Computed values

polar o-ZrO₂ with 6.25% of the cations replaced by Nd and 1.56% of the O sites left vacant as compensation, zero pressure, single Zr₃₀Nd₂O₆₃ SQS realization, uniform (no nucleation or domain walls) switching through the tetragonal phase | DFT-r2SCAN (remark: the same calculation in r2SCAN+rVV10 missed its lab check; real films switch at far lower fields) | intrinsic coercive field from the maximum slope of the switching path, forward: 7.5 MV/cm | backward intrinsic coercive field (maximum-slope estimate from the switching path): 3.7 MV/cm
wurtzite-structure AlN alloyed with In at 25% cation-site occupancy, In atoms filling entire columns along c, stress: 0, cell: Al₃₆In₁₂N₄₈, polarization switching: homogeneous, path: via layered hexagonal | DFT-PBEsol (remark: the same calculation in r2SCAN+rVV10 missed its lab check; real films switch at far lower fields) | intrinsic coercive field from the maximum slope of the switching path, forward: 35.9 MV/cm | backward intrinsic coercive field (maximum-slope estimate from the switching path): 36.0 MV/cm
wz-AlN with a cation-site Lu concentration of 8.33%, (0001) film, -1% biaxial strain, Al₄₄Lu₄N₄₈ SQS cell, homogeneous polarization switching via the h-BN-like structure | DFT-r2SCAN (remark: the same calculation in r2SCAN+rVV10 missed its lab check; real films switch at far lower fields) | intrinsic coercive field from the maximum slope of the switching path, forward: 39.3 MV/cm | backward intrinsic coercive field (maximum-slope estimate from the switching path): 39.3 MV/cm
polar orthorhombic (Pca21) ZrO2 with Ca on 3.12% of the cation sites and Mo on 3.12% of the cation sites, stress-free, one quasi-random Zr30CaMoO64 cell, uniform polarization reversal through the tetragonal structure | DFT-r2SCAN (remark: the same calculation in r2SCAN+rVV10 missed its lab check; real films switch at far lower fields) | intrinsic coercive field from the maximum slope of the switching path, forward: 7.3 MV/cm | backward intrinsic coercive field (maximum-slope estimate from the switching path): 6.8 MV/cm